First-principles data

[WC] ScInAuAl (space group Pmmm, orthorhombic) (remark: doubtful): mean Fermi velocity = 6.663 10⁵ m/s
[WC] In2CuAg (space group Pm) (remark: doubtful): mean Fermi velocity = 10.29 10⁵ m/s
[WC] TiPtNiZn (space group I-4m2, tetragonal), uniaxially strained by -1.5% along [100]: mean Fermi velocity = 1.594 10⁵ m/s
[r2SCAN meta-GGA] PtGa (space group P63/mmc, hexagonal) (remark: doubtful): mean Fermi velocity = 10.76 10⁵ m/s
[optB88-vdW] LaTi2Zn (space group P4/mmm, tetragonal): mean Fermi velocity = 2.629 10⁵ m/s
[HSE06 hybrid DFT] ordered ScTe0.5S0.5 (space group R3m, rhombohedral), biaxially strained by +1% in the (11-20) plane: mean Fermi velocity = 3.311 10⁵ m/s, energy relative to the unstrained cell = 2.423 meV/atom, mean in-plane stress, positive in tension = 1.837 GPa
[rSCAN] Hf3Si (space group Pm-3m): mean Fermi velocity = 3.839 10⁵ m/s
[DFT (PBEsol)] InAuSb2 (space group Cmmm, orthorhombic) (remark: doubtful): mean Fermi velocity = 7.137 10⁵ m/s
[revTPSS] Ca2PdRh (space group Fm-3m, cubic) (remark: doubtful): mean Fermi velocity = 7.386 10⁵ m/s
[HSE06 hybrid DFT] RhIn2 (space group Fm-3m, cubic): mean Fermi velocity = 10.67 10⁵ m/s
[HSE06 hybrid DFT] ZrRuZn2 (space group P4/mmm, tetragonal), at the lattice parameters of ZrRuAu2 (remark: doubtful): mean Fermi velocity = 5.047 10⁵ m/s
[DFT-LDA] Ti3Al (space group Pm-3m, cubic), at the lattice parameters of Ti3In (remark: doubtful): mean Fermi velocity = 1.689 10⁵ m/s
[DFT-LDA] CuAg3 (space group P-6m2, hexagonal) (remark: doubtful): mean Fermi velocity = 12.11 10⁵ m/s
[LAK] PdCd (space group Pm-3m, cubic) (remark: doubtful): mean Fermi velocity = 7.983 10⁵ m/s
[LDA+SOC] MgSn (space group Pm-3m, cubic), at the lattice parameters of InSn (remark: doubtful): mean Fermi velocity = 11.39 10⁵ m/s
[rSCAN] ordered Zr0.5Ti0.5Fe (space group P4/mmm, tetragonal) (remark: doubtful): mean Fermi velocity = 3.193 10⁵ m/s
[r2SCAN meta-GGA] Mg3Cd (space group Pm-3m) (remark: doubtful): mean Fermi velocity = 10.70 10⁵ m/s
[BEEF-vdW] CdNbNi2 (space group P4/mmm) (remark: doubtful): mean Fermi velocity = 3.451 10⁵ m/s
[vdW-DF-cx] omega-Ti: mean Fermi velocity = 2.230 10⁵ m/s
[r2SCAN meta-GGA] Ti3Sn (space group Pm-3m, cubic), uniaxial strain ∥ [111]: +1%, transverse dimensions constant (remark: doubtful): mean Fermi velocity = 1.874 10⁵ m/s
[PBEsol+D3(BJ)] AgGa2Ge (space group P4/mmm, tetragonal) (remark: doubtful): mean Fermi velocity = 11.55 10⁵ m/s
[DFT (PBEsol)] HfSi (space group Cmcm) (remark: doubtful): mean Fermi velocity = 5.346 10⁵ m/s
[r2SCAN meta-GGA] AgInSn2 (space group Pmm2): mean Fermi velocity = 9.556 10⁵ m/s
[rev-vdW-DF2] Ba2CoGa (space group R3m, rhombohedral) (remark: doubtful): mean Fermi velocity = 2.111 10⁵ m/s
[r2SCAN-L] Zr2TiAu (space group P4/mmm, tetragonal), biaxially strained by +1.6% in the (100) plane (remark: doubtful): mean Fermi velocity = 2.359 10⁵ m/s
[DFT-LDA] CdSiAs2 (space group P-4m2): mean Fermi velocity = 3.122 10⁵ m/s
[r2SCAN meta-GGA] L12 PtPd3 (space group Pm-3m), -1% biaxial strain in the (001) plane (remark: doubtful): mean Fermi velocity = 2.615 10⁵ m/s
[WC] La3Sn (space group Pm-3m) (remark: doubtful): mean Fermi velocity = 3.215 10⁵ m/s
[rSCAN] W2IrPt (space group Cmmm, orthorhombic) (remark: doubtful): mean Fermi velocity = 5.022 10⁵ m/s
[DFT-LDA] YRhC2 (space group Amm2, orthorhombic), uniaxially strained by -1% along [010] (remark: doubtful): mean Fermi velocity = 3.499 10⁵ m/s
[WC] AuPb (space group P21/m, monoclinic) (remark: doubtful): mean Fermi velocity = 9.545 10⁵ m/s
[MS-B86bl] SrMgAu2 (space group P4/mmm, tetragonal), at the lattice parameters of CaMgAu2 (remark: doubtful): mean Fermi velocity = 7.073 10⁵ m/s